DFT results

At the rev-vdW-DF2 level, the band of the scissor of OH2 bonded to Y (one mode per cell) at the reacting site after the step Y-O-H* + HfCl4 → Y-O-HfCl3* + HCl (earlier: YCp3 binds at O-H and loses Cp as CpH, then H2O replaces the grafted group's Cp with OH, releasing CpH (twice)) on SiO2(101) (α-cristobalite, 4.9 single silanols/nm²) (computational cell 1.6 nm² in area) (remark: such values missed their lab check in r2SCAN+rVV10; one OH had gained or lost an atom beforehand, which the equation doesn't show; the product may have lower forms) shows a harm. freq. of 1603 cm-1.